Calculations on Sc3MnS4 (Pm-3m) with r2SCAN yield a longitudinal speed of sound in a polycrystal of 6.866 km/s, a transverse speed of sound in a polycrystal of 3.891 km/s and an elastic Debye temperature of 494.8 K.
Calculations on the (100) surface of La3AuAg3 (Imm2) (5.6 Å film) with r2SCAN yield a work function of 3.2 eV.
Calculations on Ir-site Pt in FeIr3 (Pm-3m) (16.7% Pt doping) with BLYP yield a spin polarisation near the Fermi level of 13.92 % and a net spin moment of the cell of 6.723 μB.
Calculations on MgLa2ZrO6 (P2_1/c) with r2SCAN yield a volume of 13 Å³ per atom.
Calculations on a neutral Sn monovacancy (site 2 of 2) in Ag12InSn3 (P4/mmm) (cell size N_atoms = 32) with r2SCAN yield a mean outward shift of the defect site's first shell of neighbours of -0.051 Å and a largest shift of a host atom of 0.122 Å.
Calculations on Hf3CSb (Cmcm) with MS0 yield a density of states within about 0.2 eV of the Fermi level of 0.400 states/eV per atom.
With PBEsol, we obtain for Al-site Mn (site 1 of 2) in D022 VAl3 (I4/mmm) (16.7% Mn doping) a density of states within about 0.4 eV of the Fermi level of 0.782 states/eV per atom, a spin polarisation near the Fermi level of 17.35 %, a net spin moment of the cell of 3.261 μB and a largest spin moment on one atom of 2.679 μB.
Calculations on SrAu8Ag3 (Cm) with PBEsol yield a density of states within about 0.4 eV of the Fermi level of 0.269 states/eV per atom, a shear modulus (Hill average) of 31.79 GPa, a Young's modulus (Hill average) of 86.86 GPa and a Poisson's ratio (Hill average) of 0.366.
With LDA, we obtain for a 2D form of RuSe2 (C2/m) (3 ML) a calculated smallest direct gap of 0.576 eV.
With r2SCAN, we obtain for TaNbO5 (Pmc21) an energy of mixing from Ta2O5 and Nb2O5 in the Pbam structure of 1.417 meV/atom.
Calculations on In3Ga5P5As3 (Pmm2) with r2SCAN yield a calculated widest gap near the Fermi level of 0.992 eV and a calculated gap between filled and empty levels of 0.992 eV.
Calculations on Ir4Pt4CuNi5 (P-1) with r2SCAN yield a formation energy of 0.0 eV per atom.
Calculations on Ti-site Sb in Ba3HfTi2O9 (P-3m1) (1 in every 6 substituted) with r2SCAN yield a lattice constant a of 5.752 Å, a lattice constant c of 7.048 Å, a mean distance from the doped site to its 6 nearest neighbours of 1.993 Å and a change in volume per atom of 1.106 %.
Calculations on a neutral Zr-on-Pb antisite in Zr5Pb3Sb (P63/mcm) (36-atom cell, from the pure elements) with rev-vdW-DF2 (remark: doubtful: it includes the strain energy of another functional's geometry) yield a formation energy of 1.4 eV.
With HSE06, we obtain for Zn-site Cu in CsAuZnTe2 (C2/m) (1 in every 6 substituted) (remark: doubtful: it includes the strain energy of another functional's geometry) a substitution energy of 1.5 eV.
Calculations on Ti-site Bi (site 2 of 3) in Ti10Ga6N (P-31m) (1 in every 20 substituted) with r2SCAN yield a density of states within about 0.4 eV of the Fermi level of 0.774 states/eV per atom.
With HSE06, we obtain for PdAu2Al6 (C2/m) a density of states within about 0.4 eV of the Fermi level of 0.282 states/eV per atom.
Calculations on neutral Mg on the Sr site (14-fold site) in Sr3Mg4Au4 (Immm) (33-atom cell, μi = μi(pure element)) with PBEsol yield a formation energy of 1.3 eV.
With PET-OMAD-S (machine-learned potential), we obtain for ordered In0.5Ga0.5S (010) (P2_1/m) (t_film = 11.0 Å) a surface energy of 0.3 J/m².
Calculations on Sn-site Y in Au5Sn (R32) (1 in every 4 substituted) with BEEF-vdW (remark: doubtful: it includes the strain energy of another functional's geometry) yield a substitution energy of -2.3 eV.
With r2SCAN, we obtain for a neutral Zn monovacancy (site 2 of 6) in BePbZn6S8 (Cm) (cell size N_atoms = 32) a mean outward shift of the defect site's first shell of neighbours of -0.043 Å and a largest shift of a host atom of 0.230 Å.
Calculations on a (10-10)-oriented film of Ag5Al (film thickness ca. 9 Å, Miller–Bravais indices {11-20} in the underlying hexagonal lattice) with vdW-DF-C09 yield a calculated band gap of 0.0 eV.
Calculations on a (10-11)-oriented film of Cr2Pd2C (film thickness ~7 Å, plane indexed on the ordered lattice, Fe replacing the outermost Cr atoms) with HSE06 yield a net magnetic moment of 1.1 μB per atom.
Calculations on Nb11W (001) (Immm) (t_film = 14.7 Å) with vdW-DF3-opt1 yield a density of states within about 0.2 eV of the Fermi level of 1.241 states/eV per atom.